{"compound": "Au3Ag3Sn2", "space_group": "Pm", "method": "GGA-PBE", "avg. NN distance at the Ag site (11 neighbors) [Å]": 3.014}